Computed values

mBJ gives cubic SnTiO3 an orientationally averaged effective hole mass (harmonic average) of 0.441 m₀. DFT-PBE gives PtNiCu6 [P4/mmm] (+4.5% biaxial strain in the (001) plane, other dimensions held) an average distance from each atom to its closest neighbor of 2.624 Å, a shortest bond length from Cu to its first coordination sphere of 2.600 Å and a longest Cu bond length in the first coordination shell of 2.720 Å.